r²SCAN+rVV10 predicts that LiCuS [Ibam, #72] has a formation energy of -0.8 eV per atom.